Calculated properties

Formula	Space group	Method	Remark	Energy difference ΔE with respect to the trigonal prismatic 2H phase [meV atom⁻¹]
WS2	Pa-3	LDA	doubtful: it includes the strain energy of another functional's geometry	642.4
cubic rhenium ditelluride	#205	LDA	doubtful: it includes the strain energy of another functional's geometry	16.01